Simulation summary

At the SevenNet-l3i5 (machine-learned potential) level, an In_Sn center in Ge5Se5SnTe [P3m1] (1 in every 4 substituted) shows a substitution energy of 0.03 eV. At the PET-OMat-S (machine-learned potential) level, a Pb_In center in antiperovskite InNSc3 [Pm-3m] (1 in every 7 substituted) shows a substitution energy of 0.33 eV. At the DFT-r2SCAN level, a Si_P center in Cu3PSe4 [I-42m] (1 in every 4 substituted) shows a substitution energy of -1.33 eV. At the DFT-PBEsol level, a Re_Mo center (next to 2 Mo and 6 V) in Mo4V3 [R-3] (1 in every 16 substituted) shows a substitution energy of -0.51 eV. According to DFT-r2SCAN, a Li_Zn center in AuIrRhZn3Zr3 [P3] (1 in every 9 substituted) has a substitution energy of 0.49 eV. According to DFT-r2SCAN, Sb substituting for Sn in Sr2SnF8 [C2/m] (1 in 4) (remark: doubtful: two programs disagree under PBEsol) has a substitution energy of 2.48 eV. At the DFT (LDA) level, a Hf_Sc center (12-fold site) in OSc4 [Pm-3m] (1 in every 32 substituted) (remark: doubtful: it includes the strain energy of another functional's geometry) shows a substitution energy of 0.05 eV. According to DFT (LDA), a Cl_P center in wurtzite BP (1 in every 36 substituted) (remark: doubtful: it includes the strain energy of another functional's geometry) has a substitution energy of 4.42 eV. According to r2SCAN+SOC, a B_C center in CN5Ti2W4 [P3m1] (1 in every 4 substituted) (remark: doubtful: it includes the strain energy of another functional's geometry) has a substitution energy of 1.22 eV. According to DFT-PBEsol, a Sr_La center (3-fold site) in La5Pt2Sn [Fmmm] (1 in every 20 substituted) has a substitution energy of 0.32 eV. At the optB86b-vdW level, a Ga_Si center (site 1 of 2) in C5MoSi2Ta2 [P3m1] (1 in every 8 substituted) (remark: doubtful: it includes the strain energy of another functional's geometry) shows a substitution energy of 0.69 eV. According to PET-OMat-S (machine-learned potential), a Pb_Al center in Al2C [P63/mmc] (1 in every 36 substituted) has a substitution energy of 2.82 eV. According to DFT-HSE06, a Sn_Mo center in A15 GeMo3 [Pm-3n] (1 in every 24 substituted) (remark: doubtful: it includes the strain energy of another functional's geometry) has a substitution energy of 3.06 eV. According to DFT-r2SCAN, a Co_Ru center in CrIr6Ru [P4/mmm] (1 in every 4 substituted) has a substitution energy of 0.24 eV. At the AM05 level, a Zn_Al center (next to 12 Al) in Al7Au [Fm-3m] (1 in every 56 substituted) (remark: doubtful: it includes the strain energy of another functional's geometry) shows a substitution energy of 0.26 eV. At the r2SCAN+D4 level, P substituting for O (next to 6 Sr) in BaSr3O4 [Pm-3m] (1 in 16) shows a substitution energy of 5.91 eV. At the DFT-PBEsol level, Bi substituting for Cu in Cu2ZnSnS4 [I-42m] (1 in 10) shows a substitution energy of 2.52 eV. At the DFT-r2SCAN level, a Ni_Si center in Sc4SiTe3 [I4/mmm] (1 in every 4 substituted) shows a substitution energy of 1.35 eV. According to DFT-r2SCAN, a Cd_In center (next to 3 As and 1 P) in As3GaIn4P2 [C2] (1 in every 12 substituted) has a substitution energy of 1.08 eV. According to DFT-HSE06, a Pb_Ga center in Ag3Ga2Sr [P6/mmm] (1 in every 12 substituted) has a substitution energy of 0.48 eV. According to DFT-r2SCAN, a Pt_Rh center in CaP3Rh4 [P4/mmm] (1 in every 16 substituted) has a substitution energy of 0.72 eV. At the rVV10 level, an As_Se center in 2H-NbSe2 (1 in every 16 substituted) (remark: doubtful: the cell isn't fully relaxed) shows a substitution energy of 1.51 eV. According to r2SCAN+D3(BJ), Bi substituting for In in In2S3 [R-3c] (1 in 16) has a substitution energy of 1.20 eV. According to DFT-r2SCAN, H substituting for O in rock-salt BaO [Fm-3m] (1 in 16) has a substitution energy of 4.84 eV.